Calculated properties

the decomposition of SiH3N(CH3)2* to SiH2N(CH3)2* + H* over Ni/Si-terminated NiSi(111) in the presence of coadsorbed CO (8.6 nm⁻²) (1.16 nm² cell) was studied in RPBE//rev-vdW-DF2 (remark: the barrier may be too high, as the path starts above the reactants' lowest state; the surface itself rearranges; the layer rearranges into a higher form than its reference, and a lower one may exist), where its transition-state energy relative to the gas-phase reactant equals 1.57 eV.
Within rev-vdW-DF2, the reaction AlH3(N(CH3)3)* → AlH2(N(CH3)3)* + H* on Al-terminated θ-CuAl2(001) precovered with 2.2 hfac per nm² (1.83 nm² cell, hfac: hexafluoroacetylacetonate) (remark: this method missed its lab check on clean surfaces' barriers; the layer has a lower arrangement that the search missed; counts from the reactant's rearranged layer; the top may be too high, as its layer is in a higher form than the reactant's; the search may have missed a lower arrangement of the layer) is found to have a transition-state energy relative to the gas-phase reactant of -1.49 eV.
the reaction Ir(C2H4)2(Cp)* → Ir(cyclo[CCHCHCHCH])(C2H4)2* + H* on Ir(111) precovered with 3.7 NH per nm² (1.61 nm² cell) was studied in RPBE//rev-vdW-DF2 (remark: the layer has a lower arrangement that the search missed; the layer rearranges into a lower form than its reference; the search may have missed a lower arrangement of the layer; any barrier to entering the layer is left out), where its transition-state energy relative to the gas-phase reactant equals 0.98 eV.
Within optB88-vdW//rev-vdW-DF2, the reaction MoO2(acac)2* → MoO2(acac)* + acac* on Mo(110) precovered with 4.6 H per nm² (1.75 nm² cell, acac: acetylacetonate) (remark: the same calculation in rev-vdW-DF2 missed its lab check on clean surfaces' barriers; the barrier may be too high, as the path starts above the reactants' lowest state; only an estimate, as no saddle converged; further bonds break past the saddle) is found to have a transition-state energy relative to the gas-phase reactant of -4.86 eV and an ETS(covered) − ETS(clean), both relative to the gas phase of 1.06 eV.
Within RPBE//rev-vdW-DF2, HCOOH(ad) → COOH(ad) + H(ad) on EtCp/Rh(111) (EtCp precoverage 1.9 × 10¹⁴ cm⁻²) (1.57 nm² cell) (remark: any barrier to entering the layer is left out) is found to have a transition-state energy relative to the gas-phase reactant of 0.81 eV.
Within optB88-vdW//rev-vdW-DF2, the reaction Ru(CH2CHCHCH2)(PhEt)* → Ru(CH2CHCHCH)(PhEt)* + H* on Ru(0001) precovered with 5.0 O per nm² (1.59 nm² cell, PhEt: ethylbenzene) (remark: the same calculation in rev-vdW-DF2 missed its lab check on clean surfaces' barriers) is found to have a transition-state energy relative to the gas-phase reactant of -1.82 eV and an ETS(covered) − ETS(clean), both relative to the gas phase of 1.04 eV.
Within optB88-vdW//rev-vdW-DF2, the reaction RuCp2* → Ru(cyclo[CCHCHCHCH])(Cp)* + H* on Al-terminated RuAl(100) precovered with 16.1 H per nm² (1.61 nm² cell) (remark: the same calculation in rev-vdW-DF2 missed its lab check on clean surfaces' barriers; the barrier may be too high, as the path starts above the reactants' lowest state; the barrier may be too low, as DFT didn't follow the whole path; any barrier to entering the layer is left out) is found to have a transition-state energy relative to the gas-phase reactant of -0.95 eV.
Within optB88-vdW//rev-vdW-DF2, the reaction Ni(dmap)2* → Ni(CH3N(CH3)CH2C(CH3)O)(dmap)* + H* on Al-terminated NiAl(100) (dmap: 1-dimethylamino-2-propoxide) (remark: the same calculation in rev-vdW-DF2 missed its lab check; the barrier may be too low, as DFT didn't follow the whole path) is found to have a transition-state energy relative to the gas-phase reactant of -4.81 eV.
Within RPBE//rev-vdW-DF2, the reaction Ti(CH3)Cl3* → TiCl3* + CH3* on Al-terminated Al3Ti(110) precovered with 3.6 CH3CH(CH2)CH3 per nm² (1.4 nm² cell) (remark: the barrier may be too high, as the path starts above the reactants' lowest state; the layer rearranges into a higher form than its reference, and a lower one may exist; a lower path may have been missed; DFT didn't follow the whole path) is found to have a transition-state energy relative to the gas-phase reactant of 2.78 eV.
the reaction Ni(CH2CHCH2)(Cp)* → Ni(CH2CCH2)(Cp)* + H* on Ni-terminated δ-Ni2Si(100) (axes b < a < c) precovered with 2.9 N(CH3)2 per nm² (1.05 nm² cell) was studied in r2SCAN+rVV10//rev-vdW-DF2 (remark: the same calculation in rev-vdW-DF2 missed its lab check on clean surfaces' barriers; the layer rearranges into a higher form than its reference, and a lower one may exist), where its transition-state energy relative to the gas-phase reactant equals -0.56 eV.
Within optB88-vdW//rev-vdW-DF2, the reaction Co(tmeda)Cl2* → Co(tmeda)Cl* + Cl* on Si-terminated CoSi2(111) precovered with 6.1 Co per nm² (1.49 nm² cell, tmeda: tetramethylethylenediamine) (remark: the same calculation in rev-vdW-DF2 missed its lab check on clean surfaces' barriers; the saddle has no imaginary mode on a rigid slab) is found to have a transition-state energy relative to the gas-phase reactant of -2.62 eV.
the dissociation of adsorbed SiH3N(CH3)2 into adsorbed N(CH3)2 and SiH3 on Si-terminated TaSi2(10-12) with 7.9 preadsorbed Br atoms per nm² (1.53 nm² cell) was studied in RPBE//rev-vdW-DF2 (remark: the layer has a lower arrangement that the search missed; the saddle has no imaginary mode on a rigid slab; the surface itself rearranges; the layer rearranges into a higher form than its reference, and a lower one may exist; may include a further rebuilding of the surface; a lower path, on which other bonds change too, may exist), where its transition-state energy relative to the gas-phase reactant equals 5.15 eV.
the reaction Mo(N(CH3)2)4* → Mo(N(CH3)2)3* + N(CH3)2* on Si-terminated tetragonal MoSi2(112) precovered with 4.8 I per nm² (1.65 nm² cell) was studied in optB88-vdW//rev-vdW-DF2 (remark: the same calculation in rev-vdW-DF2 missed its lab check on clean surfaces' barriers; the surface itself rearranges; the layer rearranges into a higher form than its reference, and a lower one may exist; any barrier to entering the layer is left out; only an estimate, as no saddle converged), where its transition-state energy relative to the gas-phase reactant equals -0.48 eV.
the reaction Sc(Me-amd)3* → Sc(Me-amd)2* + Me-amd* on Al/Sc-terminated Al3Sc(111) precovered with 2.0 Me-amd per nm² (2.03 nm² cell, Me-amd: N,N'-dimethylacetamidinate) was studied in r2SCAN+rVV10//rev-vdW-DF2 (remark: the same calculation in rev-vdW-DF2 missed its lab check on clean surfaces' barriers; the layer rearranges into a higher form than its reference, and a lower one may exist; any barrier to entering the layer is left out), where its transition-state energy relative to the gas-phase reactant equals 0.32 eV.